compound, space group, method, remark, compression modulus [GPa]
Pb2Sn2CdTe5, "P3m1, no. 156", DFT-PBEsol, -, 39
Mg3Sc6HfTi2, "Cmmm, no. 65", DFT-PBEsol, doubtful: it relaxed to a cell whose proportions differ from the given one's by over 8%, 61
BaTiAs2O8, "P-3m1, no. 164", DFT-PBEsol, -, 68
TiNbIr6, "P4/mmm, no. 123", PET-MAD-S 1.6 (machine-learned potential), -, 272
PtSbSe, Pmn21, DFT-PBEsol, -, 113
KNa3Cu2As2, Pm, DFT-PBEsol, -, 30
CsBC, "P-6m2, no. 187", DFT-PBEsol, -, 112
InSbSSe2, P3m1, PET-OMAD-S+D3(BJ) (machine-learned potential), -, 54
La2Ag3Ga, "Cm, no. 8", DFT-PBEsol, -, 70
CdZn3Se3Te, "Pmm2, no. 25", PET-OMat-S (machine-learned potential), -, 49
WVCSi, "Pmm2, no. 25", PET-MAD-S 1.6 (machine-learned potential), -, 220
NbRu2Cu, "P4/mmm, no. 123", HISS, -, 269
LaSc2In3, "P4/mmm, no. 123", DFT (r2SCAN), -, 63
Pd7Sb, "Fm-3m, no. 225", GFN1-xTB (tight binding), -, 160
pyrite-type MgSe2, Pa-3, PET-OMAD-S (machine-learned potential), -, 51
SrMgAuAg, "R3m, no. 160", MACE-MPA-0 (machine-learned potential), -, 36
CsCl-type CoGa, -, PET-OMAD-S (machine-learned potential), -, 181
Mg2LuAg, "F-43m, no. 216", DFT-PBEsol, -, 59
Ta2WNi, "P4/mmm, no. 123", SevenNet-l3i5 (machine-learned potential), -, 225
K2HfTaO6, "Fm-3m, no. 225", hybrid DFT (HSE06), -, 176
Ba2SbAsO7, "Imma, no. 74", DFT-PBEsol, -, 136
Si6GeCSn4, "C2, no. 5", PET-OMat-S (machine-learned potential), -, 69
lithium thiogallate, "I-42d, no. 122", DFT-PBEsol, -, 47
Pt2Zn4AlSi, "P-6m2, no. 187", SevenNet-l3i5 (machine-learned potential), -, 131